Simulation summary

PBEsol on HSE06 geometries gives N at an interstitial site (Nᵢ) in 4H-silicon carbide (4H polytype, charge +2, spin 1/2, about Cs symmetry, nucleus: C with 4 Si at 1.84 to 1.90 Å, 3.66 Å from the atom with the most spin, mean of 4 alike) an isotropic ¹³C hyperfine coupling a of 7.40 MHz, an axial ¹³C hyperfine coupling b (A∥ = a + 2b) of 2.98 MHz and a net spin on the atom (in its Voronoi cell) of 0.027 electrons. transition-state theory on HSE06-D3(BJ)//r2SCAN+rVV10 predicts that bis(ethylcyclopentadienyl)ruthenium adsorbed on a full inhibitor layer of (dimethylamino)trimethylsilane (bound by SiMe3(NMe2) + H* → SiC3H9* + C2H7N; 2.0 per nm²), less one molecule per cell, on β-Si3N4(0001) with 6.0 OH and 6.0 NH per nm² (1.50 nm² cell) (remark: not checked against measurements; the slab has a lower form; with estimated vibrations) has a Arrhenius activation energy of molecular desorption (250 °C) of 1.06 eV, a log10 of the rate constant of molecular desorption in s⁻¹ (150 °C) of 5.6, a log10 of the rate constant of molecular desorption in s⁻¹ (250 °C) of 8.1 and a log10 of the rate constant of molecular desorption in s⁻¹ (350 °C) of 9.7. CCSD(T)//ωB97X-D3(BJ) gives the gas-phase dissociative electron attachment e⁻ + Ga(allyl)2 → Ga(allyl) + allyl⁻ (remark: not checked against measurements) a thermochemical threshold energy at 0 K of 0.17 eV. r2SCAN+rVV10//rev-vdW-DF2 gives the reaction Al(N(CH3)2)(C2H5)2* → Al(C2H5)2* + N(CH3)2* on Al-terminated Al3Ta(110) (remark: this method puts whole depositions too far uphill) a reaction energy (each species adsorbed separately) of 0.50 eV. optB88-vdW//r2SCAN+rVV10 gives the reaction SiMe3Cl → SiC2H6* + CH3* + Cl* (SiMe3Cl = chlorotrimethylsilane) on clean Ru(0001) (1.01 nm² surface unit cell) (remark: r2SCAN+rVV10 missed its lab check on barriers) an activation barrier (from the adsorbed state) of 0.70 eV and a transition-state energy (relative to the separated reactants) of -0.06 eV. rev-vdW-DF2//r2SCAN+rVV10 gives the reaction HCl(g) → HCl(surface, split or whole) on pristine rutile TiO₂(110) after adsorption of 1.7 HCl/nm² (surface unit cell of 1.15 nm²) (remark: not checked against measurements; sensitive to the slab's thickness) a mean reaction energy (from zero up to this coverage) of -1.28 eV and a mean reaction energy (from 0.9 per nm² up to this coverage) of -1.24 eV. ωB97M-V//ωB97X-D3(BJ) predicts that gaseous COBr⁺ (cation of: bromooxocarbon) has a ground-state spin multiplicity of 1. LAK on r2SCAN geometries predicts that an O atom (bonded to 1 In and 2 Zn; 3.51 Å from the defect) at interstitial H (charge -1; as H on metal; nearest metals Zn at 1.7 Å, Zn at 1.7 Å, Zn at 2.4 Å, Zn at 2.5 Å and Zn at 3.0 Å) in non-crystalline InGaZnO₄ formed by cooling at 270 kelvin per picosecond (remark: such values missed their lab check; a learned potential made the glass; usually not the lowest form at this charge) has a quadrupole coupling C_Q of ¹⁷O of 4.66 MHz. scalar-relativistic r2SCAN predicts that a pair of neutral Rb and Hf atoms in vacuum (most stable electronic state found, plus sign indicates excess positive charge on the Hf side) has a dipole moment (0.35 Å apart) of -1.51 D, a dipole moment (0.4 Å apart) of 0.56 D, a dipole moment (0.45 Å apart) of 1.24 D, a dipole moment (0.5 Å apart) of -1.12 D, a dipole moment (0.6 Å apart) of -3.46 D and a dipole moment (0.7 Å apart) of -3.32 D. LAK on r2SCAN geometries predicts that an O atom (bonded to 2 In and 2 Zn at 1.89 to 2.29 Å) in a-In–Ga–Zn–O with cation ratio In:Ga:Zn = 2:1:1 (pristine structure from quench run 5) (remark: such values missed their lab check; a learned potential made the glass) has a quadrupole coupling C_Q of ¹⁷O of 2.49 MHz. ωB97M-V/SMD//B3LYP-D4 predicts that Si nitride Si-N bond cleavage by HF₂⁻ (Si(NHSiH₃)₂(NH₂)-NHSiH₃ cluster, aqueous phase) (3 additional explicit water molecules, 1 M etchant, associative mechanism) (remark: this method missed its lab check) has an electronic energy of the reactant complex relative to the separated reactants of -50.7 kJ/mol, an electronic energy of the first transition state relative to the separated reactants (Si-F forms) of -43.9 kJ/mol, an electronic energy of the first intermediate relative to the separated reactants (adduct) of -116.4 kJ/mol, an electronic energy of the second transition state relative to the separated reactants (2 H transfers) of -31.1 kJ/mol, an electronic energy of the second intermediate relative to the separated reactants (adduct) of -39.2 kJ/mol and an electronic energy of the third transition state relative to the separated reactants (H transfer) of -31.3 kJ/mol. rev-vdW-DF2 predicts that the elementary step CH₃CH₂CH₂* + * → CH₃CH₂CH* + H* on Mo₃Si(110) with Si termination (remark: not checked against measurements) has a reaction energy (each species adsorbed separately) of 0.66 eV. HSE06 gives Si on Al's site next to a vacancy of Al in α-Al2O3 (space group R-3c) (charge 0, spin 1, about C1 symmetry, nucleus: Al with 6 O at 1.84 to 1.99 Å, 1.87 Å from the atom with the most spin, mean of 2 alike) a quadrupole coupling eQVzz/h of ²⁷Al of -1.86 MHz, a field-gradient asymmetry η of 0.36, a net spin on the atom (in its Voronoi cell) of -0.004 electrons, a net s spin on the atom (in its PAW sphere) of -0.002 electrons and a net p spin on the atom (in its PAW sphere) of -0.004 electrons. PBE0-D3(BJ)//ωB97X-D3(BJ) gives gaseous RuF5 (name: ruthenium pentafluoride) (remark: not checked against measurements) a vertical ionization energy of 12.85 eV, an adiabatic ionization energy of 12.14 eV and a vertical electron affinity of 3.90 eV. r2SCAN+rVV10 gives Ti-substituted Pca2₁ Hf₀.₅Zr₀.₅O₂, 6.25% of cation sites (in-plane cell vectors of the polar phase's (111) plane scaled by +3% biaxial strain, own orientation of lowest energy, one special quasi-random Hf₁₅Zr₁₅Ti₂O₆₄ cell) a mean Bader charge of Ti of 2.36 e, a mean Bader charge of Hf of 2.73 e, a mean Bader charge of Zr of 2.69 e and a mean Bader charge of O of -1.34 e. transition-state theory on r2SCAN+rVV10 gives the etch step (*O)2Si(OH)2 + HF(g) → (*O)2SiF(OH) + H2O(g) (HF replacing OH, with a neighbouring group of the surface as the proton's relay) on α-quartz SiO₂(0001) with a geminal silanol density of 9.7 × 10^14 OH/cm² (surface unit cell of 1.44 nm²) (remark: this method missed its lab check on barriers; a lower path may exist) a log10 of the rate of crossing the barrier in s⁻¹ (from the gas at 1 Torr, per free site, 25 °C) of -8.9, a log10 of the rate of crossing the barrier in s⁻¹ (from the gas at 1 Torr, per free site, 250 °C) of -4.3, a log10 of the rate of crossing the barrier in s⁻¹ (from the gas at 1 Torr, per free site, 600 °C) of -1.9, a log10 of the rate constant of crossing the barrier in s⁻¹ (from the adsorbed state, 25 °C) of -7.9, a log10 of the rate constant of crossing the barrier in s⁻¹ (from the adsorbed state, 250 °C) of 0.6 and a log10 of the rate constant of crossing the barrier in s⁻¹ (from the adsorbed state, 600 °C) of 5.1. B2GP-PLYP-D3(BJ)//ωB97X-D3(BJ) gives the gas-phase dissociation GeCl(OMe) → GeCl + OCH3 (remark: not checked against measurements) a bond dissociation energy at 0 K of 3.98 eV. transition-state theory on r2SCAN+rVV10 gives the reaction O-H* + butanal → O-(butanal·H)* on amorphous MoO₃ with 4.1 × 10¹⁴ OH/cm² (model of Mo native oxide) (surface cell area 1.46 nm², p = 10 Pa) (remark: this method missed its lab check on sticking probabilities; an upper limit; from a constrained structure, not a true saddle; one patch of a glass that a learned potential made; the product can fall back, so it assumes a further step that takes 1 s; with estimated vibrations) a log10 of the net rate per site in s⁻¹, ignoring competing reactions (150 °C) of -1.9, a log10 of the net rate per site in s⁻¹, ignoring competing reactions (250 °C) of -4.3, a log10 of the net rate per site in s⁻¹, ignoring competing reactions (350 °C) of -6.0 and a log10 of the net rate per site in s⁻¹, ignoring competing reactions (450 °C) of -7.2. r2SCAN+rVV10 gives the reaction thiophene → C4H4S* (with its ring open) on clean W(110) (1.13 nm² surface unit cell) (remark: not checked against measurements) a reaction energy (from the separated reactants to the adsorbed products) of -4.71 eV. r2SCAN ΔSCF on r2SCAN+rVV10 geometries gives a surface O atom (bonded to 2 Hf, and to Hf of the adsorbate; 0.6 Å below the adsorbate-free surface's top heavy atom) beside the adsorbed product of the step O-H* + O-Hf(MeCp)2(OMe)* → (O)2Hf(MeCp)2* + MeOH (earlier: Hf(MeCp)2Me(OMe) binds at O-H and loses Me as CH4) on monoclinic HfO₂(-111) hydroxylated to 2.3 bridged and 2.3 terminal OH groups/nm² (coverage 0.76 × 10¹⁴ cm⁻²) (remark: its lab check passed, but had no case like this; the product may have lower forms) a core-level O 1s binding energy (from the vacuum level of the adsorbate-free surface, calibrated to one measured line) of 535.21 eV, a core-level O 1s binding-energy shift (relative to the substrate's own line) of 0.01 eV, an initial-state part of the O 1s shift (relative to the substrate's own line) of 0.04 eV and a final-state (screening) part of the O 1s shift (relative to the substrate's own line) of -0.03 eV. PBEsol + Kubo-Greenwood predicts that randomly placed interstitial N atoms in Al3Sc (space group Pm-3m) (2.9 per 100 lattice sites, atoms at rest, averaged over directions) (remark: not checked against measurements; over 15% unsure, as the sampled cells differ) has a residual resistivity of 42.8 μΩ cm and a residual resistivity per defect concentration of 15 μΩ cm per % of sites. r2SCAN ΔSCF on r2SCAN+rVV10 geometries predicts that a Mg atom (bonded to 2 C, and to 4 Mo of the surface) of intact adsorbed MgCp2 on clean Mo(110) (coverage 0.89 × 10¹⁴ cm⁻²) (remark: not checked against measurements; partly dissociated, with a bond stretched by over 18%) has a core-level Mg 2p3/2 binding-energy shift (relative to Mg bonded to 10 C in gaseous MgCp2, after adding the adsorbate-free surface's work function) of -2.27 eV, an initial-state part of the Mg 2p3/2 shift (relative to Mg bonded to 10 C in gaseous MgCp2, after adding the adsorbate-free surface's work function) of 0.70 eV and a final-state (screening) part of the Mg 2p3/2 shift (relative to Mg bonded to 10 C in gaseous MgCp2, after adding the adsorbate-free surface's work function) of -2.97 eV. HSE06 on r2SCAN geometries predicts that an O atom (bonded to 2 In, 1 Ga and 1 Zn; 3.06 Å from the defect) at an O vacancy (charge +2; the missing O was bonded to 3 In and 1 Ga; nearest metals In at 2.3 Å, In at 2.3 Å, Ga at 2.5 Å, In at 2.6 Å and In at 3.4 Å) in a-In–Ga–Zn–O with cation ratio In:Ga:Zn = 5:1:3 (remark: such values missed their lab check; a learned potential made the glass) has a quadrupole coupling C_Q of ¹⁷O of 2.45 MHz. r2SCAN+rVV10 gives the reaction Ge2H6(g) → GeH3* + GeH3* (dissociative adsorption) at the two atoms of one dimer (bare Si and bare Si) on Si(001)-2×1 with H background coverage around the reaction site and one Sb atom just beneath that site (surface cell area 2.36 nm²) a zero-point correction to the activation barrier (from the adsorbed state) of -0.07 eV, a zero-point correction to the transition-state energy (relative to the separated reactants) of -0.05 eV, a zero-point correction to the adsorption energy before reaction of 0.02 eV and a zero-point correction to the reaction energy (from the separated reactants to the product) of 0.03 eV. scalar-relativistic r2SCAN predicts that a pair of neutral Br and Rh atoms in vacuum (lowest-energy electronic solution found, vs. two non-interacting atoms) (remark: not checked against measurements) has an interaction energy (0.9 Å apart) of 288.9 eV, an interaction energy (1 Å apart) of 178.8 eV, an interaction energy (1.1 Å apart) of 110.3 eV, an interaction energy (1.2 Å apart) of 67.97 eV, an interaction energy (1.3 Å apart) of 41.69 eV and an interaction energy (1.4 Å apart) of 25.15 eV. HSE06 gives the C-C pair (Cᵢ–Cᵢ) in diamond (carbon) (charge +1, spin 1/2, about C2h symmetry, nucleus: C with 4 C at 1.41 to 1.56 Å, 3.25 Å from the atom with the most spin, mean of 2 alike) a principal ¹³C hyperfine value (smallest in size) of 12.2 MHz, a principal ¹³C hyperfine value (middle in size) of 12.3 MHz, a principal ¹³C hyperfine value (largest in size) of 20.7 MHz and a core-polarization part of the isotropic ¹³C hyperfine coupling of -2.51 MHz. B3LYP-D4/C-PCM predicts that transition state 2 of the Si(OH)₃-OSiH₃ + OH⁻ reaction in aqueous solution (Si–O scission, cluster model of SiO₂) (3 further explicit waters, etchant at 1 mol/L, associative path; at this point: Si-O breaks) has a Si-O distance (bond to the leaving group) of 2.270 Å and a magnitude of the imaginary frequency of 200 cm-1. r2SCAN+rVV10 predicts that one NH3 molecule in amorphous hydrogenated silicon nitride (SiN:H) with 20 atomic percent hydrogen (simulation cell Si₄₄N₆₂H₂₆) (saddle point at a single cell's diffusion bottleneck, in an Si8N8 ring, centered 1.26 Å from the closest atom of the guest-free glass, closest contact d(H–N) = 1.48 Å) (remark: the glass is a bond-switching model; for the intact gas, which may also react with the glass) has a Bader charge of the molecule of -0.07 e, a longest bond length in the molecule of 1.061 Å, a largest displacement of an atom of the glass of 1.62 Å and a strain energy of the glass of 2.09 eV. B2GP-PLYP-D3(BJ)//ωB97X-D3(BJ) gives cleavage of the C(OH)₂–O bond in gas-phase CO(OH)₂ (parent molecule: carbonic acid) (remark: not checked against measurements) a bond dissociation energy at 0 K of 6.69 eV. r2SCAN+rVV10 predicts that polar orthorhombic HfO₂ (S.G. 29, Pca21), 1.56% O site vacancies, uncompensated ((001) film at -2% biaxial strain, Hf32O63 cell, uniform polarization reversal through the tetragonal structure) (remark: not checked against measurements) has a switching barrier of 86.3 meV per formula unit, an energy of the reversed state relative to the start, with the dopants left in place of 0.0 meV per formula unit and a spontaneous polarization (half the charge switched along c) of 60.6 μC/cm². rev-vdW-DF2 predicts that adsorbed SiI on Si–Ti-terminated C54-TiSi₂(131) (lattice constants ordered a < b < c) (remark: the surface itself rearranges; some starts fell apart, so it may be short-lived) has a net Bader charge on the adsorbate of -0.45 e, a work function change on adsorption (one adsorbate per 1.11 nm²) of 0.17 eV and a highest harmonic wavenumber of the adsorbate of 312 cm-1. RPBE on r2SCAN+rVV10 geometries predicts that one calcium atom on an unsupported 1H-phase WS₂ monolayer with one sulfur vacancy on the upper side (remark: the same calculation in r2SCAN+rVV10 missed its lab check) has a binding energy (at its deepest site, against the free atom, positive if bound) of 2.53 eV, an energy relative to the free atom (at the transition state for passing through) of 6.30 eV, an energy relative to an adatom on the pristine sheet (at its deepest site) of -2.28 eV and an energy relative to an adatom on the pristine sheet (at the transition state for passing through) of 6.55 eV.